First-principles data

formula, space group, system, method, remark, result
cubic perovskite BaNbO3, Pm-3m, at 3 GPa, HSE06, -, density of states N(E) averaged over approximately EF ± 0.2 eV 0.172 states/eV per atom
Ru2B3, P63/mmc, -, HSE06, -, density of states N(E) averaged over approximately EF ± 0.2 eV 0.145 states/eV per atom
SnTa2S4Se2, P3m1, "(0001)-plane biaxial strain: +2.4%, cell clamped out of plane", r²SCAN+D3(BJ), -, density of states N(E) averaged over approximately EF ± 0.2 eV 0.685 states/eV per atom; total energy per atom referenced to zero strain 16.29 meV per atom; avg. in-plane stress (+ = tension) 4.873 GPa
Pd6TiSc, P4/mmm, -, PBEsol, doubtful, density of states N(E) averaged over approximately EF ± 0.2 eV 0.535 states/eV per atom
Lu2La2Ge2O, I4/mmm, -, r2SCAN, -, density of states N(E) averaged over approximately EF ± 0.2 eV 0.944 states/eV per atom; Voigt–Reuss–Hill shear modulus 47.17 GPa; Young's modulus E in the Hill approximation 118.7 GPa; stiffness matrix element C11 168.7 GPa; stiffness matrix element C12 57.91 GPa; stiffness matrix element C13 36.67 GPa
Tl3K2, I4/mmm, -, PBEsol, doubtful, density of states N(E) averaged over approximately EF ± 0.2 eV 0.300 states/eV per atom
AlSb, R-3m, 2 GPa, WC, -, density of states N(E) averaged over approximately EF ± 0.2 eV 0.520 states/eV per atom; mean Fermi speed 13.51 10⁵ m/s
α-CTa2, -, 7.5 GPa, WC, -, density of states N(E) averaged over approximately EF ± 0.2 eV 0.237 states/eV per atom; mean Fermi speed 4.434 10⁵ m/s
Hg4Au, I4/mmm, -, LDA, -, density of states N(E) averaged over approximately EF ± 0.2 eV 0.401 states/eV per atom
Nb2V2Ge3, R-3m, lattice parameters set to Ti2Nb2Ge3 values, PBEsol, -, density of states N(E) averaged over approximately EF ± 0.2 eV 1.020 states/eV per atom; electron spin polarization in an energy window around EF 57.49 %; largest local spin magnetic moment μ_spin 0.918 μ_B
NiCo2Nb3Si3, P3m1, -, r2SCAN, -, density of states N(E) averaged over approximately EF ± 0.2 eV 0.355 states/eV per atom
CrMn3, Pm-3m, -, WC, -, density of states N(E) averaged over approximately EF ± 0.2 eV 1.299 states/eV per atom; mean Fermi speed 4.008 10⁵ m/s
Mo2IrPt5, Amm2, -, PBEsol, -, density of states N(E) averaged over approximately EF ± 0.2 eV 0.841 states/eV per atom
MoIr3Co2, P-6m2, on the lattice of MoCu3Co2, PBEsol+SOC, -, density of states N(E) averaged over approximately EF ± 0.2 eV 0.955 states/eV per atom; largest local spin magnetic moment μ_spin 1.474 μ_B; maximum absolute local orbital moment 0.079 μ_B
Ga2ZnIr2Co2Fe, P4mm, -, optB88-vdW, -, density of states N(E) averaged over approximately EF ± 0.2 eV 0.317 states/eV per atom; electron spin polarization in an energy window around EF -4.22 %; largest local spin magnetic moment μ_spin 2.883 μ_B
AuVTi2, Ama2, -, HSE06, -, density of states N(E) averaged over approximately EF ± 0.2 eV 0.587 states/eV per atom; Voigt–Reuss–Hill shear modulus 97.07 GPa; Young's modulus E in the Hill approximation 244.0 GPa; E − E(P42/mmc) -23.26 meV per atom; Poisson's ratio (Voigt–Reuss–Hill average) 0.257; vL (polycrystal) 5.685 km s⁻¹